DFT results

Compound, System, Method, Remark, Result
diamond (C), arsenic at a substitutional site adjacent to germanium at a substitutional site, HSE06, As_C–Ge_C(-1) is lower with its parts further apart, binding energy (positive if they attract) (As_C(0) + Ge_C(0) + e⁻ → As_C–Ge_C(-1)) -1.65 eV
m-ZrO2, nitrogen atom occupying an oxygen lattice site adjacent to a strontium atom occupying a zirconium lattice site, HSE06, -, binding energy (positive if they attract) (N_O(+4) + Sr_Zr(-1) → N_O–Sr_Zr(+3)) 2.56 eV; binding energy (positive if they attract) (N_O(+4) + Sr_Zr(-2) → N_O–Sr_Zr(+2)) 2.37 eV; binding energy (positive if they attract) (N_O(+1) + Sr_Zr(-2) → N_O–Sr_Zr(-1)) 0.98 eV; binding energy (positive if they attract) (N_O(-1) + Sr_Zr(-2) → N_O–Sr_Zr(-3)) -0.67 eV